Computed values

According to DFT-PBE, AlBP2 (R3m) has a conduction-band effective mass of 0.34 m₀.
According to optB88-vdW, ordered In0.5Al0.5P (P-4m2) has a conduction-band effective mass of 0.14 m₀.
At the rSCAN level, AlBNP (P3m1) shows a conduction-band effective mass of 0.42 m₀.
At the DFT-PBE level, sodium silver bromide (Na3AgBr4) (Pm-3m) shows a conduction-band effective mass of 0.27 m₀.
At the AM05 level, cubic zinc sulfide (under 1.5 GPa pressure) shows a conduction-band effective mass of 0.18 m₀. In the lab, ZnS (zincblende, F-43m) at ambient pressure shows an electron mass of 0.34 m_e (average mass at zone centre).
At the DFT-r2SCAN level, B1 strontium sulfide shows a conduction-band effective mass of 0.42 m₀.
According to DFT-PBEsol, calcium magnesium antimonide (CaMg2Sb2) (P-3m1) has a conduction-band effective mass of 0.29 m₀.
At the LDA (VWN) level, calcium zinc phosphide (CaZn2P2) (P-3m1) (uniaxial strain ∥ [0001]: -3%) shows a conduction-band effective mass of 0.32 m₀.
At the DFT-PBEsol level, zinc-blende boron nitride (biaxial ε_∥ = +1%, (110) plane) shows a conduction-band effective mass of 0.38 m₀.
At the DFT-r2SCAN level, potassium calcium magnesium fluoride (K2CaMgF6) (Fm-3m) shows a conduction-band effective mass of 0.54 m₀.
According to LAK, hexagonal La2O3 (P-3m1) (-1.2% uniaxial strain along [0001]) has a conduction-band effective mass of 1.27 m₀.
According to DFT-PBE, zinc-blende gallium phosphide has a conduction-band effective mass of 0.32 m₀. In experiments on GaP (F-43m), the electron mass is 0.25 m_e (n-type, cyclotron mass, B along [100], pulsed-field cyclotron resonance).